extra tin atom in phosphosilicate glass with a 1:8 P-to-Si ratio, q = +3, midgap Fermi level, mean over the most stable site in each supercell / HSE06 on r²SCAN geometries (remark: not checked against measurements; the glass is a bond-switching model; charge or spin leaves the guest in some cells) / dissolution energy with respect to a free Sn atom 2.64 eV
AlSc [#221], Au_Al, chemical potentials bounded by the elemental phases or spontaneous vacancy formation, competing compounds not considered / DFT (r2SCAN) (remark: not checked against measurements) / solution energy of Au under Sc-rich conditions, relative to bulk Au -1.43 eV / solution energy of Au under Al-rich conditions, relative to bulk Au -0.44 eV
AlCo [#221], Br bound to the Al vacancy, Br neighbouring 8 Co and 6 Al, vacancy creation included, Br from HBr precursor giving off H2, Al removed to its elemental phase / DFT (r2SCAN) (remark: not checked against measurements; run without spin, though r2SCAN would give the crystal moments) / solution energy without ZPE correction 6.72 eV / heat of solution with zero-point correction 6.71 eV
CMo [#187], Be_C, chemical potentials bounded by the elemental phases or spontaneous vacancy formation, competing compounds not considered / DFT (r2SCAN) (remark: not checked against measurements) / solution energy of Be under Mo-rich conditions, relative to bulk Be 2.81 eV / solution energy of Be under C-rich conditions, relative to bulk Be 3.24 eV